DFT results

1. polar orthorhombic (Pca21) HfO2 with Sc on 6.25% of the cation sites and compensating vacancies on 1.56% of the O sites, (001) film at +2% biaxial strain, one quasi-random Hf30Sc2O63 cell: r²SCAN+rVV10 mean bond length of O 2.140 Å